crystal, symmetry, method, result
orthorhombic zirconium telluride (ZrTe2), Pnma, HSE, computed least direct gap 0.82 eV; computed band gap with spin-orbit coupling 0.52 eV
tetragonal Cd2SiTe4, I-4, r²SCAN+rVV10, density 5.61 g/cm³; energy above competing phases 0 meV/atom; cohesive energy 2.83 eV/atom